Calculated properties

gas-phase dissociative electron attachment e⁻ + CoCp(CO)(NMe3) → Co(CO)(NMe3) + Cp⁻ / ωB97M-V//ωB97X-D3(BJ) (remark: not checked against measurements; a ground state's spin is unsure) / 0 K thermochemical limit for the reaction 1.18 eV
gas-phase dissociative ionization e⁻ + SbCl2(NMe2) → SbCl2 + NMe2⁺ (rearranged) + 2 e⁻ / r2SCAN-D4//ωB97X-D3(BJ) (remark: not checked against measurements) / 0 K thermochemical limit for the reaction 8.17 eV
gas-phase dissociative ionization e⁻ + MnCp(CO)(SMe2) → MnCp(CO) + Me2S⁺ + 2 e⁻ / ωB97M-V//ωB97X-D3(BJ) (remark: not checked against measurements) / 0 K thermochemical limit for the reaction 9.23 eV
the gas-phase dissociative ionization e⁻ + Co(CO)(NO)(PMe3) → Co(CO)(NO) + PMe3⁺ + 2 e⁻ / r2SCAN-D4//ωB97X-D3(BJ) (remark: not checked against measurements) / 0 K thermochemical limit for the reaction 9.44 eV
gas-phase dissociative ionization e⁻ + SnCl2(OiPr) → SnCl2⁺ + OiPr + 2 e⁻ / CCSD(T)//ωB97X-D3(BJ) (remark: not checked against measurements) / 0 K thermochemical limit for the reaction 11.49 eV
gas-phase ion-pair formation e⁻ + SnH2(NMe2)2 → SnH2(NMe2)⁻ + NMe2⁺ (rearranged) + e⁻ / PBE0-D3(BJ)//ωB97X-D3(BJ) (remark: not checked against measurements) / 0 K thermochemical limit for the reaction 6.40 eV
gas-phase dissociative electron attachment e⁻ + HfCp(NH2)2 → HfCp(NH2) + NH2⁻ / CCSD(T)//ωB97X-D3(BJ) (remark: not checked against measurements) / 0 K thermochemical limit for the reaction 3.66 eV
gas-phase dissociative ionization e⁻ + Pt(MeCp)HMe2 → PtHMe2 + MeCp⁺ + 2 e⁻ / ωB97M-V//ωB97X-D3(BJ) (remark: not checked against measurements; a ground state's spin is unsure) / 0 K thermochemical limit for the reaction 11.36 eV